| compound | case | functional | remark | reaction enthalpy ΔHr (298 K) [kJ mol⁻¹] | Gibbs free energy of reaction at 100 °C and 1 bar [kJ mol⁻¹] | Gibbs free energy of reaction at 200 °C and 1 bar [kJ mol⁻¹] | Gibbs free energy of reaction at 300 °C and 1 bar [kJ mol⁻¹] | Gibbs free energy of reaction at 400 °C and 1 bar [kJ mol⁻¹] |
|---|---|---|---|---|---|---|---|---|
| the gas-phase reaction RuO4 + Si(OSiH3)3 → RuO3 + Si(O)(OSiH3)3 | second reactant: a molecular model of an E′ centre, which is a threefold Si with an unpaired electron; surface modeled: silica | ωB97M-V//ωB97X-D3(BJ) | not checked against measurements; the pair has a much lower bound form, so the molecule may stay on the site instead | -184.4 | -194.5 | -197.2 | -199.8 | -202.5 |